We ran optB86b-vdW on a neutral Mo-site vacancy (next to 4 S and 2 Te) in ordered MoS1.5Te0.5 [C2/m] (24-atom cell, from the pure elements) (remark: doubtful: it includes the strain energy of another functional's geometry) and found that its defect formation enthalpy ΔH_f is 4.71 eV. When a neutral Te-site vacancy (3-fold site) in beta-tellurium(I) iodide (24-atom cell, I-rich) is calculated with r²SCAN+D4+SOC (remark: doubtful: it includes the strain energy of another functional's geometry), the defect formation enthalpy ΔH_f is -0.10 eV. When a neutral Cu-site vacancy (site 2 of 5) in NiCu15 [P-6m2] (48-atom cell, Cu-rich) is calculated with r2SCAN, the defect formation enthalpy ΔH_f is 1.16 eV. When a neutral Pt-site vacancy (9-fold site) in CaPt3P [Pm] (30-atom cell, from the pure elements) is calculated with PBEsol, the defect formation enthalpy ΔH_f is 1.20 eV. When a neutral S-site vacancy (site 2 of 4) in HgZn3S2Se2 [P3m1] (48-atom cell, from the pure elements) is calculated with r2SCAN, the defect formation enthalpy ΔH_f is 1.47 eV. When a neutral Se-site vacancy (6-fold site) in Sn3Se4 [R-3m] (28-atom cell, Se-rich) is calculated with rVV10, the defect formation enthalpy ΔH_f is 1.09 eV. We ran r2SCAN on a neutral Se-site vacancy in Pb3SnS2Se2 [Cmmm] (32-atom cell, from the pure elements) and found that its defect formation enthalpy ΔH_f is 2.27 eV. We ran r²SCAN+rVV10 on a neutral Zr vacancy in ZrBr2I2 [P-1] (30-atom cell, from the pure elements) (remark: doubtful: it includes the strain energy of another functional's geometry) and found that its defect formation enthalpy ΔH_f is 7.99 eV.